Calculated properties

formula; space group; case; theory; heat of formation [eV/atom]; expt.
CeTa2B6; Immm; -; GGA-PBE; -0.6; -
HSi2O3Cl; R3m, no. 160; -; optB86b-vdW; -2.1; -
RuTeSe; Pmn21; -; r²SCAN+rVV10; -0.4; -
LiMnO(PO4); C2/c; -; r²SCAN; -2.3; -
Cs2SiTe3; C2/m, no. 12; -; GGA-PBE; -0.7; -
Pb3Pa2O8 (lead protactinium oxide); P4/mmm, no. 123; -; r²SCAN; -2.6; -
Y2CF2; P-3m1; -; r²SCAN+rVV10; -2.7; -
Th2Ni17 intermetallic; R-3m, no. 166; -; r²SCAN; -0.2; -
tetragonal BiCoO3; P4mm; -; r²SCAN+rVV10; -1.3; -
Tm4Nb2O11 (thulium niobium oxide); C2/m, no. 12; -; GGA-PBE; -3.3; -
CaMgGe2O6; C2/c; -; r²SCAN; -2.5; -
Mo2N (dimolybdenum nitride); Fd-3m, no. 227; -; r²SCAN; -0.3; Mo2N (phase not stated): formation enthalpy -19.5 kcal/mol (298.15 K, combustion calorimetry)
ScVNi2Sb2 (scandium vanadium nickel antimonide); R3m, no. 160; -; r²SCAN; -0.6; -
Li4MnCr3O8 (lithium manganese chromium oxide); C2/m, no. 12; -; r²SCAN+U; -2.3; -
CuFeF4; P21/c; -; r²SCAN+U; -2.2; -
CeB4 (cerium tetraboride); P4/mbm, no. 127; no spin; r²SCAN; -0.7; -
NaEuBO3; C2/m; -; r²SCAN; -2.7; -
SmCuTeSe; P21/c; -; GGA-PBE; -1.1; -
Li2Mn3AlO8 (lithium manganese aluminum oxide); C2/m, no. 12; -; r²SCAN+U; -2.3; -
CuAlSnS4 (copper aluminum tin sulfide); I-4, no. 82; -; r²SCAN; -0.7; -
Na2PO3; P-31m, no. 162; -; r²SCAN; -2.3; -
LuSBr; Pmmn; -; r²SCANh; -2.3; -
VWB4; P63mc; no spin; GGA-PBE; -0.5; -
La2VReO6 (lanthanum vanadium rhenium oxide); P21/c, no. 14; -; r²SCAN; -2.9; -
TaZnAl intermetallic; Cmcm, no. 63; -; r²SCAN; -0.3; -
NaLa2TaO6; P21/c; -; r²SCAN; -3.4; -
AuAc3O6 (gold actinium oxide); P2/m, no. 10; -; r²SCAN; -2.9; -
ZnMn4S5 (zinc manganese sulfide); I-4, no. 82; -; r²SCAN+rVV10; -1.1; -
SO2Cl2 (sulfuryl dichloride); Fdd2, no. 43; -; rev-vdW-DF2; -0.8; -
MnBr2 (manganous bromide); Ibam, no. 72; -; r²SCAN+U+rVV10; -1.2; MnBr2 (trigonal, P-3m1): formation enthalpy -379 kJ/mol (298 K)
Rb3LiBe4As4; P-3m1; -; r²SCAN+rVV10; -0.5; -
RbMnO2 (rubidium manganese oxide); Pnma, no. 62; -; GGA-PBE; -1.6; -